Simulation summary

Crystal  Case  Theory  Remark  Result
polar orthorhombic (Pca21) Hf0.5Zr0.5O2 with Si on 6.25% of the cation sites  (111) film at -2% biaxial strain, one quasi-random Hf15Zr15Si2O64 cell  r²SCAN+rVV10  -  Z*(Si), mean 4.38 e; Z*(Hf), mean 5.22 e; Z*(Zr), mean 5.30 e; Z*(O), mean -2.60 e
silicon-doped tetragonal ZrO2 (P42/nmc) at 12.5% cation substitution, dopants stacked in consecutive adjacent cation planes normal to the polar structure's b axis  supercell of Zr28Si4O64, σ_ij = 0 for all components  r²SCAN+rVV10  -  Z*(Si), mean 3.94 e; Z*(Zr), mean 5.39 e; Z*(O), mean -2.60 e
polar orthorhombic (Pca21) HfO2 with Si on 6.25% of the cation sites  (001) film at 0% biaxial strain, one quasi-random Hf30Si2O64 cell  r²SCAN+rVV10  -  Z*(Si), mean 4.36 e; Z*(Hf), mean 5.18 e; Z*(O), mean -2.56 e
ZrO2:Si (6.25 cat%) in the monoclinic P21/c phase  in-plane cell vectors of the polar phase's (001) plane scaled by -2% biaxial strain, own orientation of lowest energy, one special quasi-random Zr30Si2O64 cell  r²SCAN+rVV10  the monoclinic phase is strongly distorted  Z*(Si), mean 3.90 e; Z*(Zr), mean 5.30 e; Z*(O), mean -2.61 e